{"formula": "(101)-oriented alpha-cristobalite SiO2 with 4.9 Q3 Si-OH surface sites per nm²", "case": "band of the O-H stretch of OH bonded to Si and Zr (one mode per cell) at the reacting site before the step Zr-O-H* + Hf(NMe2)4 → Zr-O-Hf(NMe2)3* + HNMe2 (earlier: ZrCl4 binds at O-H and loses Cl as HCl, then H2O replaces the grafted group's Cl with OH, releasing HCl (three times)), cell area 1.6 nm²", "xc": "rev-vdW-DF2", "mean length of the stretching bonds [Å]": 0.979}
{"formula": "otherwise H-covered Si(110)", "case": "band of the Ge-Si stretch of SiH2 bonded to Cl and Ge (one mode per cell) at the reacting site after the step SiH2Cl2(g) → SiH2Cl* + Cl* (at two bonded surface atoms (bare Ge and bare Ge)), 1.3 nm² cell", "xc": "r²SCAN+rVV10", "remark": "the product may have lower forms", "mean length of the stretching bonds [Å]": 2.393, "Cartesian force constant between the bond's two atoms (along the bond) [eV/Å²]": 8.0}
{"formula": "bare Rh(111) surface", "case": "band of the C-H stretch of CH3 bonded to two Rh (the higher in wavenumber of 2 such; one mode per cell) at the reacting site after the step OMe* → O* + CH3* (earlier: OMe is adsorbed alone), cell area 1.0 nm²", "xc": "rev-vdW-DF2", "remark": "the product may have lower forms", "mean length of the stretching bonds [Å]": 1.102}
{"formula": "Si0.5Ge0.5(100), with OH on each dimer's Si and H on its Ge, on alternate sides of the row", "case": "band of the symmetric Si-C stretch of CH3 bonded to Si (mixed with the symmetric Si-O stretch of O bonded to two Si; the lower in wavenumber of 2 such; one mode per cell) at the reacting site after the step O-H* + SiMe3(NMe2) → O-SiMe3* + HNMe2, cell area 1.2 nm²", "xc": "rev-vdW-DF2", "remark": "one random arrangement of the alloy; the product may have lower forms", "mean length of the stretching bonds [Å]": 1.874}
{"formula": "amorphous InGaZnO4 surface model (OH coverage = 6.9 nm⁻²)", "case": "band of the symmetric C-H stretch of CH3 bonded to Al (one mode per cell) at the reacting site before the step O-AlMe(OiPr)* + H2O → O-Al(OH)(OiPr)* + CH4 (earlier: AlMe2(OiPr) monomer binds at O-H and loses Me as CH4), cell area 1.2 nm²", "xc": "r²SCAN+rVV10", "remark": "one small patch, and a learned potential made the glass", "mean length of the stretching bonds [Å]": 1.095, "Cartesian force constant between the bond's two atoms (along the bond) [eV/Å²]": 29.8}
{"formula": "zinc-blende ZnS(110), with one H2S for each top Zn, a third of them split into SH and H", "case": "band of the S-H stretch of weakly hydrogen-bonded SH2 bonded to Zn (one mode per cell) at the reacting site after the step S-H* + HfCl4 → S-HfCl3* + HCl, 1.2 nm² cell", "xc": "DFT (PBEsol)", "remark": "the product may have lower forms", "mean length of the stretching bonds [Å]": 1.395}
{"formula": "hydroxylated α-Al2O3(0001) surface with 15.3 bridging OH groups per nm²", "case": "band of the O-H stretch of OH bonded to two Al (the lower in wavenumber of 2 such; one mode per cell) at the reacting site before the step Ru(chd)(CO)3 → Ru(chd)(CO)2* + CO (chd = 1,3-cyclohexadiene), cell area 1.4 nm²", "xc": "r²SCAN+rVV10", "mean length of the stretching bonds [Å]": 0.961, "Cartesian force constant between the bond's two atoms (along the bond) [eV/Å²]": 49.2}
{"formula": "β-Si3N4(0001) (NH2: 6.0 nm⁻², NH: 6.0 nm⁻²)", "case": "band of the antisymmetric Si-N stretch of N bonded to Hf and two Si (one mode per cell) at the reacting site before the step N-HfCl3* + N2H4 → N-HfCl2(NHNH2)* + HCl (earlier: HfCl4 binds at N-H and loses Cl as HCl), cell area 1.5 nm²", "xc": "DFT (PBEsol)", "mean length of the stretching bonds [Å]": 1.708}
{"formula": "bare Mo(110) surface", "case": "band of the antisymmetric C-H stretch of CH3 bonded to three Mo (the higher in wavenumber of 2 such; one mode per cell) at the reacting site after the step AlMe3 → AlMe2* + Me*, cell area 1.1 nm²", "xc": "DFT (PBEsol)", "remark": "the product may have lower forms", "mean length of the stretching bonds [Å]": 1.130}
{"formula": "(OH + H)/AlN(10-10) at full coverage (one OH atop each surface Al, one H atop each surface N)", "case": "band of the symmetric N-C stretch of CH3 bonded to N (mixed with the rock of CH3 bonded to N; 3 modes per cell) at the reacting site after the step O-H* + Hf(NMe2)4 → O-Hf(NMe2)3* + HNMe2, cell area 0.9 nm²", "xc": "DFT (PBEsol)", "remark": "the product may have lower forms", "mean length of the stretching bonds [Å]": 1.443}
{"formula": "H-passivated 4H-SiC(0001) with one H per top-layer Si atom", "case": "band of the antisymmetric C-H stretch of CH3 bonded to N (the 3rd highest in wavenumber of 3 such; 6 modes per cell) at the reacting site after the step Si-H* + Hf(NMe2)4 → Si-Hf(NMe2)3* + HNMe2, cell area 1.0 nm²", "xc": "r²SCAN+rVV10", "remark": "the product may have lower forms", "mean length of the stretching bonds [Å]": 1.101, "Cartesian force constant between the bond's two atoms (along the bond) [eV/Å²]": 27.5}
{"formula": "bare Ru(0001) surface", "case": "band of the Ru-O stretch of O bonded to Mo and Ru (one mode per cell) at the reacting site after the step MoO2Cl* → MoO2* + Cl* (earlier: MoO2Cl2 dissociates at its bond to Cl), cell area 1.0 nm²", "xc": "rev-vdW-DF2", "remark": "the product may have lower forms", "mean length of the stretching bonds [Å]": 2.076}
{"formula": "amorphous HfO2 with 6.7 OH per nm²", "case": "band of the O-H stretch of OH bonded to Hf (one mode per cell) at the reacting site before the step O-H* + HfCl4 → O-HfCl3* + HCl, 1.2 nm² cell", "xc": "r²SCAN+rVV10", "remark": "one small patch, and a learned potential made the glass", "mean length of the stretching bonds [Å]": 0.959, "Cartesian force constant between the bond's two atoms (along the bond) [eV/Å²]": 50.8}
{"formula": "(-111) facet of monoclinic ZrO2 hydroxylated to 4.5 bridging OH sites per nm²", "case": "band of the Zr-O stretch of O bonded to Hf and Zr (mixed with the antisymmetric Zr-O stretch of O bonded to Hf and three Zr; the lower in wavenumber of 2 such; one mode per cell) at the reacting site after the step O-H* + O-HfCl3* → (O)2HfCl2* + HCl (earlier: HfCl4 binds at O-H and loses Cl as HCl), cell area 1.3 nm²", "xc": "rev-vdW-DF2", "remark": "the product may have lower forms", "mean length of the stretching bonds [Å]": 1.953}
{"formula": "bare Ir(111) surface", "case": "band of the C-O stretch of CO bonded to Co and Ir (one mode per cell) at the reacting site after the step CoCp(CO)2 → Co(C5H5)(CO)* + CO*, cell area 1.0 nm²", "xc": "r²SCAN+rVV10", "remark": "the product may have lower forms", "mean length of the stretching bonds [Å]": 1.177, "Cartesian force constant between the bond's two atoms (along the bond) [eV/Å²]": 79.7}
{"formula": "bare W(110) surface", "case": "band of the C-H stretch of CH3 bonded to N (the higher in wavenumber of 2 such; 2 modes per cell) at the reacting site after the step SiMe3(NMe2) → SiMe3* + NMe2*, cell area 1.1 nm²", "xc": "DFT (PBEsol)", "remark": "the product may have lower forms", "mean length of the stretching bonds [Å]": 1.111}
{"formula": "otherwise clean Si0.75Ge0.25(001)-2×1", "case": "band of the Si-Cl stretch of Cl bonded to Si (one mode per cell) at the reacting site before the step Cl* + H* → HCl(g) (at neighbouring atoms of two dimers in one row (Si-Cl and Si-H)), cell area 2.4 nm²", "xc": "r²SCAN+rVV10", "mean length of the stretching bonds [Å]": 2.088, "Cartesian force constant between the bond's two atoms (along the bond) [eV/Å²]": 12.8}
{"formula": "bare Ge(100), with buckled dimers (p(2×2))", "case": "band of the Mo-Cl stretch of Cl bonded to Mo (one mode per cell) at the reacting site after the step MoO2Cl2 → MoO2Cl* + Cl*, 1.3 nm² cell", "xc": "r²SCAN+rVV10", "remark": "the product may have lower forms", "mean length of the stretching bonds [Å]": 2.260, "Cartesian force constant between the bond's two atoms (along the bond) [eV/Å²]": 14.2}